r2SCAN+D4 run on Al6TeSe3S2, 2D sheet finished: theoretical band gap Eg = 2.3 eV